Computed values

pristine copper (111) substrate, O atom (bonded to C and Al) of intact adsorbed Al(OMe)3, coverage 1.14 per nm² by RPBE ΔSCF on r2SCAN+rVV10 geometries (remark: its lab check passed, but had no case like this) => O 1s BE (vs. E_F, one-point calibration to experiment) 530.84 eV
amorphous In-Zn oxide (In:Zn = 2:1), Zn atom (bonded to 4 O; 3.97 Å from the defect) at an O vacancy holding one H (charge +1; as H on metal; the missing O was bonded to 3 In; nearest metals In at 2.0 Å, In at 2.3 Å, In at 2.4 Å, In at 3.1 Å and In at 3.2 Å) by LAK on r2SCAN geometries (remark: such values missed their lab check; a learned potential made the glass; the structure isn't a minimum in HSE06) => nuclear quadrupole coupling constant C_Q of ⁶⁷Zn -12.1 MHz